DFT results

an SnS-type monolayer of PbSnSe2 (Sn and Se above, Pb and Se below), uniform polarization reversal at fixed lattice, s is the path length over all atoms | r2SCAN+rVV10 (remark: not checked against measurements) | energy difference ΔE from the initial state, evaluated at s = 0.52 Å 5.2 meV per 4-atom cell | energy difference ΔE from the initial state, evaluated at s = 0.58 Å 1.5 meV per 4-atom cell | energy difference ΔE from the initial state, evaluated at s = 0.63 Å 0.0 meV per 4-atom cell